DFT results

Q: What does r2SCAN give for a Zn atom (bonded to 4 O; 3.18 Å from the defect) at interstitial H (charge -1; as H on metal; nearest metals Zn at 1.7 Å, Ga at 1.8 Å, Zn at 3.1 Å, Zn at 3.2 Å and Ga at 3.2 Å) in amorphous Ga-Zn-O with Ga:Zn = 1:1 (remark: such values missed their lab check; a learned potential made the glass; usually not the lowest form at this charge; the sign means little, as η is near 1)?
A: The electric quadrupole interaction constant C_Q(⁶⁷Zn) is 19.5 MHz and the quadrupole asymmetry parameter η is 0.98.

Task: estimate the HSE06 result for P-for-In substitution near the interface of pseudomorphic In₀.₅Ga₀.₅As on InP(001) (1.0 Å into InP from interface 1, local environment 2 As + 2 P) (remark: one site in one model).
Answer: total spin magnetisation in charge state -1 1 Bohr magnetons, distance from the P atom to its nearest bonded neighbour, P, charge state -1 2.244 Å, IAO charge on the phosphorus atom (q = -1) -0.01 e and largest Hirshfeld-projected spin on any one atom, an P atom, charge state -1 0.31 Bohr magnetons

Task: estimate the HSE06 result for hafnium replacing gallium in gallium arsenide (charge 0, spin 1/2, about D2 symmetry, nucleus: Ga with 4 As at 2.45 to 2.46 Å, 4.04 Å from the atom with the most spin, mean of 4 alike).
Answer: atomic spin population (Voronoi partitioning) 0.011 electrons, l = 0 projected spin population in the atom's PAW sphere 0.006 electrons and p-orbital spin population in the atom's PAW sphere 0.004 electrons

Q: What does ωB97X-D3(BJ) give for the gas-phase adduct of RuF₅ with Si₂Cl₆ preceding the silylation step that forms Ru(SiCl₃)F₄ and SiCl₃F (2S + 1 = 4)?
A: The molar entropy at 298 K and 1 bar referenced to the isolated reactants is -173.5 J/(mol K), the Ru–Cl distance for the extra bond between the two reactants is 2.48 Å, the MBO of the extra Ru–Cl bond between the two reactants is 0.53, the total Hirshfeld charge of the reactant 1 fragment is -0.22 e and the integrated spin density on the atoms of reactant 1 is 2.99.

Q: What does PBEsol on HSE06 geometries give for yttrium replacing aluminum in aluminum nitride (charge +1, spin 1/2, about Cs symmetry, nucleus: Y with 5 N at 2.14 to 2.84 Å, part of the defect, 2.21 Å from the atom with the most spin) (remark: the isotropic part lacks core polarization)?
A: The isotropic part of the ⁸⁹Y hyperfine tensor is 10.6 MHz and the ⁸⁹Y uniaxial hyperfine constant (A∥ − a_iso)/2 is -12.0 MHz.

Q: What does PBEsol ΔSCF on HSE06 geometries give for a Hf atom (bonded to 6 O at 2.06 to 2.42 Å; 2.1 Å from the defect's centre; 6.8 Å into the amorphous HfO2 from the interface) at an O vacancy (charge 0; 5.3 Å into the amorphous HfO2 from the interface) in a stack of HfO2 on Si(001) (remark: atoms' shifts narrowly missed their lab check; one small model of the interface; the frozen core made Hf's shifts 21% too large in test molecules)?
A: The Hf 4f chemical shift relative to the same atom in the absence of the defect is -0.39 eV, the Hf 4f initial-state shift referenced to the same atom without the defect is 0.06 eV and the screening part of the defect-induced Hf 4f core-level shift (same atom, with vs. without the defect) is -0.45 eV.

Task: estimate the PBEsol on rescaled r²SCAN geometries result for O bound to the Zr vacancy in zirconium carbide (space group Fm3̄m, no. 225) (O neighboring 5 Zr, matrix C moved off the regular sites, counting the energy to form the vacancy, H₂O as O source and H₂ as by-product, removed Zr sent to its elemental reservoir) (remark: not checked against measurements).
Answer: dissolution energy neglecting zero-point vibrations 4.99 eV and E_sol incl. r2SCAN ZPE 4.76 eV

Q: What does rev-vdW-DF2 give for an ordered monolayer of the carboxylic acid C7H6O2 (R-COOH → RCOO* + H*, R = phenyl, H* on a surface anion) on bare tetragonal SrTiO3(001), SrO-ended (remark: this kind of calculation missed its lab check)?
A: The packing density with the lowest energy per molecule among 2.2, 3.3 and 4.95 is 2.20 molecules/nm².

Q: What does r²SCAN+rVV10 give for initially bare Nb(110), after adsorbing 1.1 H per nm² (0.92 nm² cell)?
A: The Bader charge state (average net charge) of newly added H attached to 3 Nb is -0.61 e and the d(H-Nb), mean for added H bonded to 3 Nb is 2.041 Å.

Q: What does HSE06 on r²SCAN geometries give for an O atom (bonded to 3 In and 1 Zn; 3.20 Å from the defect) at an O vacancy with one H 2.5 Å away (charge -1; as H on metal; the missing O was bonded to 1 In and 3 Zn; the metals nearest to the vacant site are In at 1.6 Å, Zn at 1.8 Å, Zn at 1.8 Å, Zn at 2.1 Å and In at 3.4 Å) in amorphous In-Zn-O with In:Zn = 1:2 (remark: such values missed their lab check; a learned potential made the glass; it may ionize in a larger cell; metals trap two of the electrons, and in HSE06 such forms are almost never as stable as charge +1)?
A: The ¹⁷O quadrupole coupling constant (C_Q) is 3.04 MHz.

Q: What does r²SCAN+rVV10 give for a metal-ferroelectric-metal stack of (001)-oriented Pca2_1 HfO₂ and Si-terminated MoSi₂(001) at zero bias (8 cation planes thick, tetragonal MoSi2 strained to fit the film, abrupt single-domain model, polarization counted from cubic fluorite, polarized from bottom to top, with one O moved from the film's outermost layer into the electrode at the top interface, one per 52 Å², neutral cell, planes counted from the interface that the polarization points away from) (remark: not checked against measurements)?
A: The out-of-plane polar cation–anion displacement δz in cation plane 2 is 0.29 Å, the out-of-plane polar cation–anion displacement δz in cation plane 3 is 0.30 Å, the out-of-plane polar cation–anion displacement δz in cation plane 4 is 0.30 Å, the out-of-plane polar cation–anion displacement δz in cation plane 5 is 0.30 Å, the out-of-plane polar cation–anion displacement δz in cation plane 6 is 0.31 Å and the out-of-plane polar cation–anion displacement δz in cation plane 7 is 0.31 Å.

Task: estimate the PBE0-D3(BJ) on r²SCAN+rVV10 geometries result for the reaction Ge-Se + HCl → Ge-Cl + H-Se of one molecule with one Ge-Se bond in GeSe glass (one bond picked for low TS energy, r = 2.41 Å, attacked Ge coordination: 1 Se + 3 Ge, leaving Se coordination: 2 Ge, angle at leaving atom: 113°) (remark: a learned potential made the glass; the attacked bond doesn't fully break).
Answer: calculated Γ-point band gap of the cell at the transition state 1.99 eV and calculated supercell band gap at Γ in the product state 1.96 eV

Q: What does HSE06 give for F on O's site next to P on Si's site in Si2N2O (space group Cmc21) (in its lowest form at each charge) (remark: not checked against measurements)?
A: The shift of the defect formation energy on -1.5% hydrostatic volume change, q = -2, Fermi level pinned at the valence band maximum is 255 meV, the shift of the defect formation energy on +1.5% hydrostatic volume change, q = -2, Fermi level pinned at the valence band maximum is -242 meV, the change in defect formation energy at -2% biaxial strain in the (001) plane for charge state -2, with the Fermi level at the VBM is 529 meV, the change in defect formation energy at +2% biaxial strain in the (001) plane for charge state -2, with the Fermi level at the VBM is -490 meV, the ΔEf (q = -2, EF = E_VBM) at -1% strain under uniaxial stress along [100] is 85 meV and the ΔEf (q = -2, EF = E_VBM) at +1% strain under uniaxial stress along [100] is -104 meV.

Q: What does r²SCAN+rVV10 give for a surface Co atom (bonded to 9 Co, and to Si of the adsorbate; level with the adsorbate-free surface's top heavy atom) beside the adsorbed product of the step SiH3(NiPr2) → SiH3* + NiPr2* on bare Co(0001) slab (1.19 nm⁻² coverage) (remark: the product may have lower forms)?
A: The minimum Co–Co bond length is 2.37 Å, the max. Co-Co bond distance is 2.57 Å and the Co(surface)-Si(adsorbate) bond distance is 2.23 Å.

Q: What does HISS give for substitutional carbon (C_O) with additional hydrogen near the a-Al₂O₃/a-InGaZnO₄ heterointerface (0.1 angstroms inside the InGaZnO₄ (amorphous) from interface 2) (remark: one site in one model; one charge is only metastable; the glass itself may hold the carrier; the passivant doesn't stay bonded at the defect; includes a wider rearrangement of the stack; an unsure charge correction; its depth differs with its charge; the same calculation in HSE06 missed its lab check)?
A: The (+5/+4) charge transition level above the VBM of amorphous InGaZnO₄ is 3.93 eV.

Q: What does r²SCAN+rVV10 with HSE06 band edges give for Ca on Pb's site in rock-salt PbSe (space group Fm-3m) (with the pure elements as reservoirs) (remark: not checked against measurements)?
A: The formation energy (EF = Eg/2) is -3.19 eV and the q minimizing the formation energy E_f(q) at EF = Eg/2 above the VBM is 0.00 e.

Q: What does LDA + Kubo-Greenwood on PBEsol geometries give for atomic site-swapping disorder in trichromium silicide (space group Pm3̄n, no. 223) (LRO parameter S = 0.75 (S = 1 ordered, S = 0 random), ferromagnetic starting moments, static lattice, direction-averaged) (remark: not checked against measurements)?
A: The single-spin-channel residual resistivity ρ0 (spin parallel to the initial magnetisation) is 200 micro-ohm cm and the single-spin-channel residual resistivity ρ0 (spin antiparallel to the initial magnetisation) is 200 micro-ohm cm.

Q: What does HSE06 (partly with r²SCAN force constants) + T-matrix and Boltzmann transport give for phosphorus replacing beryllium in bromellite (beryllium oxide) (N_defect = 1e20 cm^-3, charge state +1, free-carrier scattering omitted) (remark: the same calculation in r2SCAN missed its lab check on dopants that give free carriers; the defect's scattering is probably a little low; from a small supercell, whose images affect the defect strongly)?
A: The κ_lat perpendicular to c at 300 K is 118 W/mK and the lattice thermal conductivity along the c axis at 300 K is 123 W/mK.

Task: estimate the HSE06 result for the complex formed by silicon replacing hafnium and a copper interstitial defect in monoclinic hafnium oxide (charge 0, spin 1/2, about C1 symmetry, nucleus: O with 1 Cu at 2.08 Å and 3 Hf at 2.11 to 2.17 Å, 2.08 Å from the atom with the most spin) (remark: the sign means little, as η is near 1).
Answer: e²qQ/h for ¹⁷O -2.10 MHz and η 0.90

Q: What does PBEsol on r²SCAN geometries give for vanadium replacing osmium in AlOs (space group Pm3̄m, no. 221) (remark: not checked against measurements)?
A: The defect formation energy of dissolved V, chemical potentials fixed by bulk V and bulk Os is 0.42 eV.

Task: estimate the LAK on r²SCAN geometries result for an O atom (bonded to 1 In and 3 Zn; 3.24 Å from the defect) at an O vacancy holding two H (charge 0; as two H on metals; the missing O was bonded to 1 In and 2 Zn; nearest metals Zn at 1.9 Å, In at 2.1 Å, Zn at 2.1 Å, Zn at 2.8 Å and Zn at 3.0 Å) in amorphous indium gallium zinc oxide with an atomic ratio of In:Ga:Zn = 5:1:6 (remark: such values missed their lab check; a learned potential made the glass; includes a lasting rearrangement of the glass; the sign means little, as η is near 1).
Answer: ¹⁷O quadrupole coupling constant (C_Q) -1.31 MHz

Q: What does harmonic transition-state theory on RPBE//rev-vdW-DF2 give for the reaction CO2* → CO* + O* on Ir(211) precovered with 9.1 O per nm² (1.09 nm² cell) (remark: the layer has a lower arrangement that the search missed; the layer rearranges into a higher form than its reference, and a lower one may exist; the search may have missed a lower arrangement of the layer)?
A: The log10(sr) at 300 °C, with sr the reactive sticking coefficient without blocking by the layer is -23.3.

Task: estimate the r²SCAN ΔSCF result for a Si atom (bonded to 3 O at 1.65 to 1.70 Å and 2 W at 2.61 to 3.08 Å; 1.1 Å from the defect's centre; 2.4 Å into the amorphous SiO2 from the electrode's outer plane) at an O vacancy (1.7 Å into the amorphous SiO2 from the electrode's outer plane) in a stack of amorphous SiO2 between W(110) electrodes with 1.8 more O per nm² (remark: atoms' shifts narrowly missed their lab check; one small model of the interface; the stack has a lower, rebuilt form; the frozen core made Si's shifts 12% too large in test molecules).
Answer: Si 2p chemical shift relative to the same atom in the absence of the defect -1.31 eV

Task: estimate the ωB97M-V/SMD//B3LYP-D4 result for TS2 for cleavage of the Nb–O bond of the Nb₂O₅ model cluster NbO(OH)₂-ONbO(OH)₂ by HF in water (3 further explicit waters, etchant at 1 mol/L, a path on which the metal first binds the new group; at this point: Nb-O breaks).
Answer: Nb(central)–O(leaving) Wiberg index 0.05, partial charge on the central Nb from IAO population analysis 1.90 e and intrinsic atomic orbital (IAO) charge of the departing oxygen -0.69 e

Task: estimate the harmonic transition-state theory on RPBE//rev-vdW-DF2 result for the reaction AlHCl* → AlH* + Cl* on Al-terminated D023-ZrAl3(110).
Answer: log10(kf/s⁻¹) at 200 °C 9.7, log10(kf/s⁻¹) at 300 °C 10.3, log10(kf/s⁻¹) at 400 °C 10.7 and log10 of the reverse rate constant in s⁻¹ at 300 °C, per site at unit coverages 10.4

Q: What does DD-r²SCAN give for Hf on Al's site next to N on O's site in α-Al2O3 (space group R-3c) (in its lowest form at each charge) (remark: the supercell may bias an open shell's anisotropy; not checked against measurements)?
A: The minimum principal component of the elastic dipole tensor, charge state -1, Fermi level at the valence band maximum (positive for expansion) is 14.4 eV, the intermediate principal value of the force dipole tensor (elastic dipole, positive for dilation of the crystal) in the -1 charge state, EF at the valence band top is 28.3 eV and the highest principal component of the elastic dipole tensor, P_max (charge state -1, Fermi level at the valence band maximum, positive for expansion of the host) is 33.5 eV.

Task: estimate the HSE06 result for molybdenum replacing barium in rhombohedral barium titanate (space group R3m, no. 160) (remark: less sure for a partly filled d or f shell; a charge may not be stable; the host's gap is unsure).
Answer: (3+/2+) defect level above the top of the valence band 2.49 eV and (3+/2+) defect level below the bottom of the conduction band 1.67 eV

Task: estimate the PBEsol with a finer k-mesh on r²SCAN+rVV10 geometries result for a shorted capacitor of wurtzite Ga0.67Sc0.33N (0001) between Al-ended NiAl(001) electrodes (8 cation planes thick, ordered alloy with zigzag chains of the rarer cation, CsCl-type NiAl strained to fit the film, abrupt single-domain model) (remark: the same calculation in HSE06 missed its lab check).
Answer: Φn (P pointing away from the interface) 0.66 eV, electron barrier Φe at the interface with positive bound polarization charge 1.56 eV, hole Schottky barrier height with polarization pointing away from the interface 2.40 eV and hole Schottky barrier height with polarization pointing toward the interface 1.50 eV

Q: What does ωB97M-V//ωB97X-D3(BJ) give for the gas-phase dissociative electron attachment e⁻ + Co(NH2)(cod) → Co(cod) + NH2⁻ (cod: 1,5-cyclooctadiene) (remark: not checked against measurements; spin-contaminated)?
A: The 0 K thermochemical limit for the reaction is 2.66 eV.

Task: estimate the HSE06 result for the complex formed by magnesium replacing silicon and a sodium interstitial defect in α-quartz silica (space group P3₂21, no. 154) (defect charge 0, electron spin 1/2, point symmetry ~C1).
Answer: integrated spin density summed over all Mg sites -0.01 electrons, integrated spin density summed over all Na sites 0.00 electrons, integrated spin density summed over all O sites 1.01 electrons and integrated spin density summed over all Si sites 0.00 electrons

Q: What does HSE06 give for rhodium replacing hafnium in ordered Hf₀.₅Zr₀.₅O₂ (space group P1̄, no. 2) (ordered alloy, elemental reference states for all atomic chemical potentials) (remark: an unsure finite-size correction; a hybrid suits this metal reservoir poorly; not checked against measurements)?
A: The defect formation energy of the -5 charge state for EF at the valence band edge is 30.39 eV.

Q: What does ωB97M-V/SMD//B3LYP-D4 give for the second transition state in the aqueous cleavage of the Si-O bond of SiH(GeH3)2-OH (a cluster model of SiGe) by OH⁻ (3 further explicit waters, etchant at 1 mol/L, associative path; at this point: Si-O breaks and H transfer)?
A: The Si(central)–O(leaving) Wiberg index is 0.12, the partial charge on the central Si from IAO population analysis is 0.79 e and the intrinsic atomic orbital (IAO) charge of the departing oxygen is -0.92 e.